amorphous InGaZnO4 of low density (4.75 g/cm³), In atom (bonded to 4 O; to 5 O without the defect; 2.44 Å from the defect) at an O vacancy holding two H (charge 0; as two H on metals; the missing O was bonded to 2 In and 1 Ga; nearest metals Ga at 1.7 Å, In at 2.0 Å, In at 2.4 Å, Ga at 3.3 Å and Zn at 3.8 Å) | r2SCAN (remark: not checked against measurements; a learned potential made the glass; with the core hole its sign may differ) | initial-state In 1s core-level binding energy shift relative to the In average in the defect-free film: 0.39 eV | initial-state chemical shift of the In 1s XPS binding energy from the same atom's defect-free value: 0.52 eV